DFT results

Ru(0001)-(2×2)-O (0.25 ML, hcp sites), aniline adsorbed, 1.01 nm² supercell / RPBE//r2SCAN+rVV10 (remark: not checked against measurements) / molecular adsorption energy (negative if bound) -0.30 eV
N absorbed interstitially just under the Al-terminated RuAl(100) surface, weakest-bound N at 5.6 atoms/nm² (4/cell), most stable subsurface site at depth ≤ 2.15 Å, others still adsorbed / BEEF-vdW on rescaled rev-vdW-DF2 geometries (remark: the same calculation in rev-vdW-DF2 missed its lab check on pure metals; metastable, as a structure with another adatom moved lies lower) / energy relative to N on the surface 1.54 eV